Calculated properties

- Ag<sub>3</sub>PtY<sub>4</sub> (Im-3m, No. 229), wavelength: 633, thickness: 10: DFT-PBEsol lowest plasma energy E<sub>p</sub> over electric-field directions 4.92 eV, 633 nm reflectivity 51 %, plasmonic quality factor −ε<sub>1</sub>/ε<sub>2</sub> at 633 nm 0.46, CIELAB L* 72, a* (redness/greenness) 1, CIELAB yellow-blue coordinate b* 18
- Cu<sub>8</sub>KSe<sub>8</sub> (Cmmm, No. 65): r2SCAN+rVV10 lowest plasma energy E<sub>p</sub> over electric-field directions 1.04 eV, second-highest principal plasma energy divided by the highest 0.99
- ZrCl<sub>3</sub> (R-3c, No. 167): r2SCAN+D4 lowest plasma energy E<sub>p</sub> over electric-field directions 0.09 eV, plasmonic quality factor −ε<sub>1</sub>/ε<sub>2</sub> at 633 nm 0.00, 633 nm reflectivity 36 %, total solar absorptance of a smooth, flat surface 70 %
- Pd<sub>2</sub>BaP<sub>2</sub> (P4/mmm, No. 123), wavelength: 633, thickness: 10: DFT-PBEsol lowest plasma energy E<sub>p</sub> over electric-field directions 3.10 eV, 633 nm reflectivity 40 %, plasmonic quality factor −ε<sub>1</sub>/ε<sub>2</sub> at 633 nm 0.00, CIELAB L* 68, a* (redness/greenness) 0.00, CIELAB yellow-blue coordinate b* 5
- Ca<sub>8</sub>SrP (P-3m1, No. 164), wavelength: 532, thickness: 10: DFT-PBEsol lowest plasma energy E<sub>p</sub> over electric-field directions 2.10 eV, second-highest principal plasma energy divided by the highest 1, photon-energy span of the optically clear window above the lowest-lying plasmon mode 0.00 eV, 532 nm reflectivity 56 %, plasmonic quality factor −ε<sub>1</sub>/ε<sub>2</sub> at 532 nm 1.02, CIELAB L* 80
- AlAgGe (Ama2, No. 40), wavelength: 633, thickness: 10: DFT-PBEsol lowest plasma energy E<sub>p</sub> over electric-field directions 6.03 eV, second-highest principal plasma energy divided by the highest 0.96, 633 nm reflectivity 82 %, plasmonic quality factor −ε<sub>1</sub>/ε<sub>2</sub> at 633 nm 1.14, CIELAB L* 93, a* (redness/greenness) 0.00
- Pb<sub>2</sub>InTe (R-3m, No. 166), wavelength: 532, thickness: 10: DFT-PBE lowest plasma energy E<sub>p</sub> over electric-field directions 6.56 eV, 532 nm reflectivity 69 %, plasmonic quality factor −ε<sub>1</sub>/ε<sub>2</sub> at 532 nm 0.86, CIELAB L* 87, a* (redness/greenness) 2, CIELAB yellow-blue coordinate b* -3
- GaZnLi<sub>2</sub> (R-3m, No. 166): r2SCAN+rVV10 lowest plasma energy E<sub>p</sub> over electric-field directions 7.03 eV, total solar absorptance of a smooth, flat surface 28 %, plasmonic quality factor −ε<sub>1</sub>/ε<sub>2</sub> at 555 nm 0.29, 555 nm reflectivity 27 %, light transmittance τ<sub>v</sub> of a layer of thickness 10 nm under daylight illumination 77 %, ΔR between polarizations at 555 nm 13 points